Simulation summary

[DFT-HSE06] O vacancy with added 2 F near the interface of SiO2 on Si0.75Ge0.25(001) strained to Si, depth in a-SiO₂ = 0.4 Å, relative to interface 1 (remark: one site in one model; not checked against measurements): binding energy (positive if bound) relative to 2 separate atoms of interstitial F 5.3 Å into the amorphous SiO2 (Fermi level at the VBM of Si0.75Ge0.25) = 4.39 eV, binding energy (positive if bound) relative to 2 separate atoms of interstitial F 5.3 Å into the amorphous SiO2 (Fermi level at mid-gap of Si0.75Ge0.25) = 3.48 eV, binding energy (positive if bound) relative to 2 separate atoms of interstitial F 5.3 Å into the amorphous SiO2 (Fermi level at the CBM of Si0.75Ge0.25) = 2.57 eV